- interstitially incorporated Mn in amorphous Si2N2O, charge 0, mean over cells' lowest sites: r2SCAN meta-GGA (remark: this method missed its lab check; a learned potential made the glass; the guest binds to a flaw of the glass in some cells) distance from Mn to its nearest neighbor 1.95 Å